Relaxed structures from a DFT study of Zr on Ga's site in GaP (F-43m)

They can include metastable forms and reference structures, such as a clean host or a free molecule. Learned potentials proposed many of the starting structures, and made any amorphous part.

A periodic cell (Ga127P128Zr, charge +1), relaxed in DD-r2SCAN (10.7% exact exchange):
256
Lattice="-10.8878 10.8878 10.8878 10.8878 -10.8878 10.8878 10.8878 10.8878 -10.8878" pbc="T T T"
Ga 10.865 8.118 -8.118
Ga 8.118 10.866 -8.118
P 6.802 6.803 -6.803
P 12.254 6.784 -6.784
P 9.523 9.524 -6.792
P 6.784 12.254 -6.784
Ga 5.441 5.442 -5.442
Ga 10.882 5.43 -5.429
Ga 8.157 8.158 -5.432
Ga 5.429 10.883 -5.429
P 6.807 4.084 -4.084
P 12.249 4.077 -4.077
P 4.083 6.807 -4.084
P 9.526 6.802 -4.079
P 6.802 9.527 -4.079
P 4.076 12.249 -4.077
Ga 5.453 2.722 -2.722
Ga 10.886 2.718 -2.718
Ga 16.319 2.73 -2.73
Ga 8.166 5.442 -2.718
Ga 13.606 5.445 -2.721
Ga 2.722 5.453 -2.722
Ga 5.442 8.166 -2.718
Ga 10.886 8.165 -2.718
Ga 2.718 10.887 -2.718
Ga 8.164 10.886 -2.718
Ga 5.445 13.606 -2.721
Ga 2.729 16.32 -2.73
P 1.447 1.447 -1.447
P 6.808 1.362 -1.361
P 12.248 1.36 -1.36
P 17.679 1.364 -1.364
P 4.103 4.104 -1.367
P 9.527 4.082 -1.36
P 14.966 4.085 -1.361
P 1.361 6.809 -1.361
P 6.811 6.811 -1.361
P 12.247 6.805 -1.36
P 4.082 9.528 -1.36
P 9.528 9.528 -1.36
P 1.359 12.248 -1.36
P 6.805 12.248 -1.36
P 4.085 14.967 -1.361
P 1.363 17.68 -1.364
Zr -0.001 0 0
Ga 5.456 0 0
Ga 10.887 0 0
Ga 16.318 0 0
Ga 8.169 2.723 0.002
Ga 13.606 2.723 -0.001
Ga 2.769 2.769 0.022
Ga 10.887 5.444 0
Ga -0.001 5.457 0
Ga 5.458 5.458 0.005
Ga 2.722 8.169 0.002
Ga 8.169 8.17 0.001
Ga -0.001 10.888 0
Ga 5.443 10.888 0
Ga 2.722 13.606 -0.001
Ga -0.001 16.319 0
P 1.446 -1.447 1.447
P 6.808 -1.361 1.362
P 12.248 -1.36 1.36
P 17.679 -1.364 1.364
P -1.448 1.447 1.447
P 4.095 1.364 1.364
P 9.527 1.36 1.36
P 14.966 1.361 1.362
P 1.363 4.096 1.364
P 6.808 4.085 1.361
P 12.248 4.082 1.36
P -1.362 6.809 1.362
P 4.085 6.809 1.361
P 9.527 6.806 1.36
P 1.359 9.527 1.36
P 6.805 9.528 1.36
P -1.36 12.248 1.36
P 4.082 12.248 1.36
P 1.361 14.967 1.362
P -1.365 17.68 1.364
Ga 5.453 -2.722 2.722
Ga 10.886 -2.718 2.718
Ga 16.319 -2.73 2.73
Ga 8.169 0.001 2.723
Ga 13.606 -0.001 2.723
Ga 5.455 2.73 2.73
Ga 10.889 2.718 2.718
Ga 16.322 2.722 2.722
Ga 8.169 5.445 2.722
Ga 13.609 5.442 2.718
Ga -2.723 5.453 2.722
Ga 2.729 5.456 2.73
Ga 0.001 8.169 2.723
Ga 5.445 8.169 2.722
Ga 10.889 8.165 2.719
Ga -2.719 10.887 2.718
Ga 2.718 10.889 2.718
Ga 8.164 10.889 2.719
Ga -0.002 13.606 2.723
Ga 5.442 13.609 2.718
Ga -2.73 16.32 2.73
Ga 2.722 16.323 2.722
Ga 2.769 0.022 2.77
Ga 0.022 2.769 2.769
P 6.807 -4.084 4.084
P 12.249 -4.077 4.077
P 4.103 -1.367 4.104
P 9.527 -1.36 4.083
P 14.966 -1.361 4.086
P 1.363 1.364 4.096
P 6.808 1.361 4.086
P 12.248 1.36 4.083
P -1.367 4.104 4.104
P 4.084 4.085 4.085
P 9.526 4.077 4.077
P 14.968 4.084 4.084
P -4.084 6.807 4.084
P 1.36 6.809 4.086
P 6.803 6.804 4.081
P 12.248 6.802 4.079
P -1.361 9.528 4.083
P 4.076 9.526 4.077
P 9.526 9.526 4.079
P -4.077 12.249 4.077
P 1.359 12.248 4.082
P 6.802 12.249 4.079
P -1.362 14.967 4.086
P 4.083 14.968 4.084
Ga 5.441 -5.442 5.442
Ga 10.882 -5.43 5.43
Ga 8.166 -2.718 5.443
Ga 13.606 -2.722 5.446
Ga 10.887 0 5.444
Ga 8.169 2.722 5.446
Ga 13.609 2.718 5.443
Ga -5.442 5.442 5.442
Ga 5.445 5.446 5.446
Ga 10.892 5.43 5.43
Ga -2.719 8.166 5.443
Ga 2.721 8.169 5.446
Ga 8.165 8.166 5.435
Ga -5.43 10.883 5.43
Ga -0.001 10.888 5.444
Ga 5.429 10.893 5.43
Ga -2.722 13.606 5.446
Ga 2.718 13.609 5.442
Ga 2.722 -2.722 5.453
Ga -0.001 0 5.457
Ga 5.458 0.005 5.458
Ga -2.723 2.722 5.453
Ga 2.729 2.73 5.456
Ga 0.005 5.458 5.458
P 6.802 -6.803 6.803
P 12.254 -6.784 6.784
P 4.083 -4.084 6.807
P 9.526 -4.079 6.803
P 1.361 -1.362 6.809
P 6.811 -1.361 6.811
P 12.247 -1.36 6.806
P -1.362 1.361 6.809
P 4.085 1.361 6.809
P 9.527 1.36 6.806
P -4.084 4.084 6.807
P 1.36 4.085 6.809
P 6.803 4.081 6.804
P 12.248 4.079 6.803
P -6.804 6.803 6.803
P -1.362 6.811 6.811
P 4.08 6.804 6.804
P 9.521 6.784 6.784
P -4.079 9.527 6.803
P 1.36 9.528 6.806
P 6.784 9.521 6.784
P -1.361 12.248 6.806
P 4.078 12.249 6.803
P -6.785 12.255 6.784
Ga 10.865 -8.119 8.119
Ga 10.909 8.118 8.119
Ga -8.119 10.866 8.118
Ga 8.118 10.91 8.119
Ga 8.157 -5.432 8.158
Ga 5.442 -2.718 8.166
Ga 10.886 -2.719 8.165
Ga 2.722 0.001 8.169
Ga 8.169 0.001 8.17
Ga 0.001 2.723 8.169
Ga 5.445 2.722 8.17
Ga 10.889 2.719 8.165
Ga -2.719 5.442 8.166
Ga 2.721 5.445 8.17
Ga 8.165 5.435 8.166
Ga -5.433 8.158 8.158
Ga 0.001 8.17 8.17
Ga 5.434 8.166 8.166
Ga -2.719 10.886 8.165
Ga 2.718 10.889 8.165
P 9.44 9.441 9.441
P 9.523 -6.792 9.524
P 6.802 -4.079 9.527
P 4.082 -1.36 9.528
P 9.528 -1.361 9.528
P 1.359 1.36 9.527
P 6.805 1.36 9.528
P -1.361 4.082 9.528
P 4.076 4.077 9.527
P 9.526 4.079 9.526
P -4.079 6.802 9.527
P 1.36 6.805 9.528
P 6.784 6.784 9.521
P -6.792 9.524 9.524
P -1.361 9.528 9.528
P 4.078 9.526 9.526
Ga 8.118 -8.119 10.866
Ga 5.429 -5.43 10.883
Ga 2.718 -2.718 10.887
Ga 8.164 -2.719 10.887
Ga -0.001 0 10.888
Ga 5.443 0 10.888
Ga -2.719 2.718 10.887
Ga 2.718 2.718 10.889
Ga 8.164 2.719 10.889
Ga -5.43 5.43 10.883
Ga -0.001 5.444 10.888
Ga 5.429 5.43 10.893
Ga -8.119 8.119 10.866
Ga 8.118 8.118 10.91
Ga -2.719 8.165 10.887
Ga 2.718 8.165 10.889
P 4.076 -4.077 12.249
P 1.359 -1.36 12.249
P 6.805 -1.36 12.248
P -1.36 1.36 12.249
P 4.082 1.36 12.248
P -4.077 4.077 12.249
P 1.359 4.082 12.248
P 6.802 4.079 12.249
P -1.361 6.806 12.248
P 4.078 6.802 12.249
P 6.784 -6.784 12.255
P -6.785 6.784 12.255
Ga 5.445 -2.722 13.606
Ga 2.722 -0.001 13.607
Ga -0.002 2.723 13.607
Ga 5.442 2.718 13.61
Ga -2.722 5.446 13.606
Ga 2.718 5.442 13.61
P 4.085 -1.361 14.967
P 1.361 1.362 14.967
P -1.362 4.085 14.967
P 4.083 4.084 14.968
Ga 2.729 -2.73 16.32
Ga -0.001 0 16.319
Ga -2.73 2.73 16.32
Ga 2.722 2.722 16.323
P 1.363 -1.364 17.68
P -1.364 1.364 17.68

A periodic cell (Ga127P128Zr, net moment 1 μB), relaxed in DD-r2SCAN (10.7% exact exchange):
256
Lattice="-10.8878 10.8878 10.8878 10.8878 -10.8878 10.8878 10.8878 10.8878 -10.8878" pbc="T T T"
P 9.433 12.331 -9.417
Ga 10.89 8.132 -8.118
Ga 8.121 10.893 -8.112
P 6.805 6.807 -6.804
P 12.253 6.78 -6.77
P 9.521 9.525 -6.791
P 6.771 12.254 -6.765
Ga 5.444 5.445 -5.445
Ga 10.886 5.428 -5.423
Ga 8.162 8.164 -5.434
Ga 5.422 10.886 -5.419
Ga 8.16 13.613 -5.429
P 6.808 4.085 -4.085
P 12.249 4.072 -4.071
P 4.083 6.806 -4.084
P 9.526 6.802 -4.076
P 6.8 9.526 -4.076
P 4.068 12.251 -4.068
Ga 10.887 2.715 -2.716
Ga 8.166 5.443 -2.719
Ga 13.609 5.441 -2.717
Ga 5.441 8.165 -2.718
Ga 10.887 8.165 -2.719
Ga 2.712 10.887 -2.713
Ga 8.163 10.888 -2.719
Ga 5.439 13.611 -2.717
P 12.25 1.357 -1.359
P 4.099 4.097 -1.365
P 9.526 4.08 -1.359
P 14.97 4.081 -1.36
P 6.809 6.809 -1.36
P 12.248 6.804 -1.359
P 4.079 9.526 -1.359
P 9.527 9.528 -1.36
P 6.802 12.249 -1.359
P 1.356 12.252 -1.357
P 4.08 14.974 -1.359
Zr -0.001 0 0
Ga 5.443 0 0
Ga 10.887 0 0
Ga 16.331 0 0
Ga 2.749 2.745 0.004
Ga 8.164 2.72 0
Ga 13.61 2.72 0
Ga 19.025 2.745 -0.004
Ga -0.001 5.44 0
Ga 10.887 5.442 0
Ga 5.452 5.452 0.001
Ga 2.719 8.163 0
Ga 8.168 8.168 0.001
Ga -0.001 10.888 0
Ga 5.44 10.888 0
Ga 2.719 13.613 0.001
Ga -0.001 16.336 0
P 6.803 -1.36 1.363
P 12.25 -1.357 1.359
P 17.69 -1.358 1.367
P 4.084 1.358 1.367
P 9.525 1.357 1.359
P 14.971 1.36 1.363
P 1.357 4.078 1.364
P 6.804 4.081 1.36
P 12.249 4.08 1.359
P 17.675 4.097 1.366
P -1.361 6.801 1.362
P 4.08 6.802 1.36
P 9.526 6.804 1.36
P 1.356 9.524 1.358
P 6.802 9.527 1.359
P -1.357 12.252 1.358
P 4.079 12.25 1.359
P 1.36 14.975 1.362
P -1.359 17.698 1.364
P 1.453 -1.443 1.471
Ga 5.448 -2.721 2.728
Ga 10.887 -2.715 2.716
Ga 16.329 -2.721 2.725
Ga 8.165 0 2.724
Ga 13.61 0 2.724
Ga 5.445 2.721 2.725
Ga 10.888 2.715 2.716
Ga 16.326 2.721 2.728
Ga -2.723 5.445 2.726
Ga 2.72 5.441 2.723
Ga 8.165 5.441 2.718
Ga 13.609 5.443 2.719
Ga -0.001 8.163 2.722
Ga 5.439 8.165 2.717
Ga 10.887 8.165 2.719
Ga -2.714 10.887 2.714
Ga 2.712 10.889 2.714
Ga 8.163 10.888 2.719
Ga -0.001 13.613 2.722
Ga 5.441 13.611 2.718
Ga -2.721 16.334 2.723
Ga 2.721 16.331 2.726
Ga 2.766 -0.005 2.776
Ga -0.003 2.755 2.77
P 6.808 -4.085 4.086
P 12.249 -4.072 4.071
P 4.116 -1.366 4.123
P 9.526 -1.36 4.084
P 14.968 -1.361 4.087
P 1.365 1.363 4.097
P 6.806 1.361 4.087
P 12.248 1.36 4.083
P -1.367 4.107 4.118
P 4.081 4.081 4.084
P 9.525 4.072 4.071
P 14.967 4.085 4.086
P -4.084 6.806 4.084
P 1.359 6.803 4.085
P 6.8 6.8 4.075
P 12.249 6.802 4.077
P -1.36 9.526 4.081
P 4.068 9.525 4.068
P 9.525 9.526 4.077
P 1.359 12.25 4.081
P 6.8 12.25 4.076
P -4.069 12.251 4.068
P -1.36 14.972 4.085
P 4.083 14.97 4.084
Ga 5.444 -5.445 5.445
Ga 8.168 -2.722 5.446
Ga 13.607 -2.721 5.444
Ga 10.887 0 5.445
Ga 8.167 2.721 5.444
Ga 13.607 2.722 5.446
Ga -5.446 5.445 5.445
Ga 5.442 5.443 5.443
Ga 10.889 5.428 5.424
Ga -2.721 8.166 5.444
Ga 2.719 8.166 5.442
Ga 8.16 8.163 5.43
Ga -0.001 10.888 5.443
Ga 5.422 10.89 5.419
Ga -2.72 13.61 5.442
Ga 2.72 13.609 5.444
Ga 2.726 -2.725 5.459
Ga -0.001 0 5.452
Ga 5.465 0.002 5.469
Ga 2.724 2.724 5.454
Ga 0.001 5.46 5.465
P 4.087 -4.087 6.813
P 9.527 -4.084 6.803
P 1.362 -1.361 6.811
P 6.818 -1.363 6.82
P 12.247 -1.362 6.807
P -1.363 1.361 6.811
P 4.087 1.362 6.812
P 9.528 1.362 6.807
P -4.088 4.087 6.813
P 1.361 4.086 6.811
P 6.803 4.082 6.804
P 12.247 4.084 6.803
P -1.363 6.815 6.817
P 4.079 6.803 6.803
P 9.521 6.78 6.771
P -4.082 9.527 6.801
P 1.36 9.528 6.805
P 6.771 9.521 6.765
P -1.362 12.248 6.805
P 4.08 12.248 6.801
P 9.521 12.251 6.791
Ga 10.885 8.132 8.119
Ga 8.121 10.883 8.112
Ga 8.167 -5.446 8.165
Ga 13.609 -5.443 8.162
Ga 5.448 -2.723 8.171
Ga 10.887 -2.725 8.166
Ga 2.724 0 8.169
Ga 8.174 0.001 8.175
Ga 0 2.723 8.169
Ga 5.446 2.723 8.17
Ga 10.887 2.725 8.166
Ga -2.723 5.447 8.17
Ga 2.721 5.445 8.169
Ga 8.165 5.443 8.162
Ga 13.608 5.446 8.165
Ga -5.443 8.167 8.164
Ga 0 8.173 8.172
Ga 5.438 8.166 8.16
Ga -2.723 10.888 8.164
Ga 2.722 10.888 8.164
Ga -5.439 13.609 8.16
Ga 5.441 13.609 8.164
P 9.433 9.445 9.417
P 9.529 -6.81 9.524
P 6.807 -4.086 9.529
P 12.247 -4.087 9.526
P 4.085 -1.361 9.529
P 9.531 -1.364 9.531
P 1.36 1.36 9.528
P 6.808 1.362 9.529
P -1.362 4.084 9.529
P 4.078 4.079 9.528
P 9.527 4.087 9.526
P -4.084 6.807 9.528
P 1.361 6.808 9.529
P 6.787 6.791 9.522
P 12.245 6.81 9.524
P -6.803 9.53 9.521
P -1.363 9.53 9.529
P 4.083 9.528 9.525
P -4.084 12.248 9.525
P 6.802 12.246 9.521
Ga 5.434 -5.436 10.888
Ga 2.719 -2.719 10.887
Ga 8.168 -2.725 10.888
Ga -0.001 0 10.888
Ga 5.446 0 10.888
Ga -2.72 2.719 10.887
Ga 2.719 2.719 10.889
Ga 8.168 2.725 10.888
Ga -5.435 5.436 10.888
Ga -0.001 5.446 10.888
Ga 5.434 5.436 10.888
Ga -8.139 8.143 10.884
Ga 8.137 8.143 10.892
Ga -2.724 8.168 10.888
Ga 2.723 8.168 10.888
P 4.078 -4.079 12.248
P 1.36 -1.36 12.248
P 6.808 -1.362 12.247
P -1.361 1.36 12.248
P 4.085 1.361 12.247
P -4.079 4.079 12.248
P 1.36 4.084 12.248
P 6.807 4.086 12.247
P -1.362 6.808 12.247
P 4.083 6.807 12.248
P -6.789 6.791 12.254
Ga 5.446 -2.723 13.606
Ga 2.724 0 13.607
Ga -0.001 2.723 13.607
Ga 5.448 2.723 13.605
Ga -2.722 5.445 13.607
Ga 2.722 5.447 13.606
P 4.087 -1.362 14.964
P 1.362 1.361 14.965
P -1.362 4.086 14.965
P 4.087 4.087 14.963
Ga 2.724 -2.724 16.323
Ga -0.001 0 16.324
Ga 5.465 -0.002 16.307
Ga -2.726 2.724 16.322
Ga 2.726 2.725 16.318
Ga -0.002 5.46 16.311
P 4.081 -4.081 17.692
P 1.365 -1.363 17.679
P 4.116 1.366 17.653
P -4.083 4.081 17.692
P 1.366 4.107 17.658
Ga 2.766 0.005 19
Ga 0.002 2.756 19.006
P 1.453 1.443 20.305

A periodic cell (Ga127P128Zr, charge -1, net moment 2 μB), relaxed in DD-r2SCAN (10.7% exact exchange):
256
Lattice="-10.8878 10.8878 10.8878 10.8878 -10.8878 10.8878 10.8878 10.8878 -10.8878" pbc="T T T"
Ga 10.907 8.136 -8.135
Ga 8.135 10.907 -8.135
P 6.807 6.807 -6.807
P 12.253 6.773 -6.773
P 9.526 9.526 -6.808
P 6.772 12.253 -6.773
Ga 5.447 5.448 -5.448
Ga 10.89 5.426 -5.425
Ga 8.17 8.171 -5.449
Ga 5.425 10.89 -5.425
P 6.81 4.087 -4.086
P 12.249 4.07 -4.07
P 4.086 6.811 -4.087
P 9.527 6.804 -4.083
P 6.804 9.527 -4.083
P 4.069 12.25 -4.069
Ga 5.448 2.727 -2.727
Ga 10.887 2.714 -2.714
Ga 16.336 2.717 -2.717
Ga 2.726 5.448 -2.727
Ga 8.169 5.447 -2.722
Ga 13.61 5.441 -2.718
Ga 5.446 8.169 -2.722
Ga 10.889 8.166 -2.725
Ga 2.713 10.888 -2.714
Ga 8.166 10.889 -2.725
Ga 5.44 13.611 -2.718
Ga 2.716 16.337 -2.717
P 1.454 1.454 -1.454
P 6.801 1.361 -1.361
P 12.251 1.357 -1.357
P 17.695 1.361 -1.361
P 4.114 4.115 -1.365
P 9.526 4.082 -1.359
P 14.97 4.083 -1.36
P 1.361 6.802 -1.361
P 6.817 6.818 -1.362
P 12.247 6.806 -1.361
P 4.081 9.526 -1.36
P 9.53 9.531 -1.363
P 6.805 12.248 -1.361
P 1.357 12.251 -1.357
P 4.083 14.971 -1.36
P 1.361 17.696 -1.361
Zr -0.001 0 0
Ga 5.434 0 0
Ga 10.887 0 0
Ga 16.34 0 0
Ga 8.162 2.721 -0.001
Ga 13.613 2.721 0.002
Ga 2.751 2.752 -0.019
Ga -0.001 5.435 0
Ga 10.887 5.444 0
Ga 5.461 5.462 -0.002
Ga 2.721 8.162 -0.001
Ga 8.173 8.174 0
Ga -0.001 10.888 0
Ga 5.443 10.888 0
Ga 2.721 13.613 0.002
Ga -0.001 16.341 0
P 6.801 -1.361 1.362
P 12.251 -1.357 1.358
P 17.695 -1.362 1.362
P 4.079 1.361 1.362
P 9.524 1.357 1.358
P 14.973 1.361 1.362
P 1.361 4.08 1.362
P 6.804 4.083 1.361
P 12.249 4.082 1.36
P -1.362 6.802 1.361
P 4.083 6.805 1.361
P 9.527 6.806 1.362
P 1.357 9.524 1.358
P 6.805 9.528 1.362
P 4.081 12.249 1.36
P -1.358 12.251 1.358
P 1.361 14.974 1.362
P -1.362 17.696 1.362
P 1.454 -1.455 1.455
P -1.455 1.454 1.455
Ga 5.448 -2.727 2.727
Ga 10.887 -2.714 2.714
Ga 16.336 -2.717 2.717
Ga 8.162 -0.001 2.722
Ga 13.613 0.001 2.722
Ga 5.438 2.717 2.717
Ga 10.887 2.714 2.714
Ga 16.327 2.727 2.727
Ga -2.728 5.448 2.727
Ga 2.716 5.439 2.717
Ga 8.165 5.441 2.719
Ga 13.606 5.447 2.723
Ga -0.002 8.162 2.722
Ga 5.441 8.165 2.719
Ga 10.886 8.166 2.726
Ga -2.715 10.888 2.714
Ga 2.713 10.888 2.714
Ga 8.166 10.886 2.726
Ga 0.001 13.613 2.722
Ga 5.446 13.606 2.723
Ga -2.717 16.337 2.717
Ga 2.726 16.327 2.727
Ga 2.751 -0.019 2.752
Ga -0.02 2.752 2.752
P 6.81 -4.087 4.087
P 12.249 -4.07 4.07
P 4.114 -1.366 4.115
P 9.526 -1.36 4.082
P 14.97 -1.36 4.084
P 1.361 1.361 4.08
P 6.804 1.36 4.084
P 12.249 1.36 4.082
P -1.366 4.115 4.115
P 4.08 4.08 4.081
P 9.525 4.07 4.07
P 14.964 4.087 4.087
P -4.087 6.811 4.087
P 1.36 6.805 4.084
P 6.8 6.801 4.077
P 12.248 6.804 4.083
P -1.36 9.526 4.082
P 4.069 9.526 4.07
P 9.526 9.527 4.086
P -4.07 12.25 4.07
P 1.359 12.249 4.082
P 6.804 12.248 4.083
P -1.361 14.971 4.084
P 4.086 14.965 4.087
Ga 5.447 -5.448 5.448
Ga 10.89 -5.426 5.426
Ga 2.726 -2.727 5.448
Ga 8.169 -2.723 5.447
Ga 13.61 -2.719 5.441
Ga -0.001 0 5.435
Ga 10.887 0 5.444
Ga -2.728 2.727 5.448
Ga 2.716 2.717 5.439
Ga 8.164 2.719 5.441
Ga 13.606 2.723 5.447
Ga -5.449 5.448 5.448
Ga 5.439 5.44 5.44
Ga 10.885 5.426 5.426
Ga -2.723 8.169 5.447
Ga 2.718 8.165 5.441
Ga 8.16 8.161 5.44
Ga -5.426 10.89 5.426
Ga -0.001 10.888 5.444
Ga 5.425 10.885 5.426
Ga -2.719 13.611 5.441
Ga 2.722 13.606 5.447
Ga 5.461 -0.002 5.462
Ga -0.003 5.462 5.462
P 6.807 -6.807 6.808
P 12.253 -6.773 6.773
P 4.086 -4.087 6.811
P 9.527 -4.083 6.805
P 1.361 -1.361 6.802
P 6.817 -1.362 6.818
P 12.247 -1.362 6.806
P -1.362 1.361 6.802
P 4.083 1.36 6.805
P 9.527 1.362 6.806
P -4.087 4.087 6.811
P 1.36 4.083 6.805
P 6.8 4.077 6.801
P 12.248 4.083 6.805
P -6.808 6.807 6.808
P -1.362 6.818 6.818
P 4.077 6.801 6.801
P 9.522 6.773 6.773
P -4.084 9.527 6.805
P 1.361 9.528 6.806
P 6.772 9.522 6.773
P -1.362 12.248 6.806
P 4.082 12.248 6.805
P -6.773 12.253 6.773
Ga 10.907 -8.136 8.136
Ga 10.868 8.136 8.136
Ga -8.136 10.907 8.136
Ga 8.135 10.868 8.136
Ga 8.17 -5.449 8.171
Ga 5.446 -2.723 8.17
Ga 10.889 -2.726 8.167
Ga 2.721 -0.001 8.162
Ga 8.173 0 8.174
Ga -0.002 2.721 8.162
Ga 5.44 2.719 8.165
Ga 10.886 2.726 8.167
Ga -2.723 5.447 8.17
Ga 2.718 5.441 8.165
Ga 8.16 5.44 8.161
Ga -5.449 8.171 8.171
Ga -0.001 8.174 8.174
Ga 5.439 8.161 8.161
Ga -2.726 10.889 8.167
Ga 2.725 10.887 8.167
P 9.433 9.433 9.434
P 9.526 -6.808 9.527
P 6.804 -4.083 9.528
P 4.081 -1.36 9.527
P 9.53 -1.364 9.531
P 1.357 1.357 9.525
P 6.805 1.362 9.528
P -1.36 4.082 9.527
P 4.069 4.07 9.526
P 9.526 4.086 9.527
P -4.084 6.804 9.528
P 1.361 6.806 9.528
P 6.772 6.773 9.523
P -6.809 9.526 9.527
P -1.364 9.531 9.531
P 4.085 9.527 9.527
Ga 8.135 -8.136 10.907
Ga 5.425 -5.426 10.891
Ga 2.713 -2.714 10.888
Ga 8.166 -2.726 10.889
Ga -0.001 0 10.888
Ga 5.443 0 10.888
Ga -2.715 2.714 10.888
Ga 2.713 2.714 10.888
Ga 8.166 2.726 10.887
Ga -5.426 5.426 10.891
Ga -0.001 5.444 10.888
Ga 5.425 5.426 10.886
Ga -8.136 8.136 10.907
Ga 8.135 8.136 10.869
Ga -2.726 8.166 10.889
Ga 2.725 8.166 10.887
P 4.069 -4.07 12.25
P 6.805 -1.362 12.248
P 4.081 1.36 12.25
P -4.07 4.07 12.25
P 1.359 4.082 12.25
P 6.804 4.083 12.248
P -1.362 6.806 12.248
P 4.082 6.804 12.248
P 6.772 -6.773 12.254
P 1.357 -1.357 12.252
P -1.358 1.357 12.252
P -6.773 6.773 12.254
Ga 5.44 -2.719 13.611
Ga 2.721 0.001 13.614
Ga 0.001 2.721 13.614
Ga 5.446 2.723 13.607
Ga -2.719 5.441 13.611
Ga 2.722 5.447 13.607
P 4.083 -1.36 14.971
P 1.361 1.361 14.974
P -1.361 4.083 14.971
P 4.086 4.087 14.965
Ga 2.716 -2.717 16.337
Ga -0.001 0 16.341
Ga -2.717 2.717 16.337
Ga 2.727 2.727 16.328
P 1.361 -1.362 17.696
P -1.362 1.361 17.696
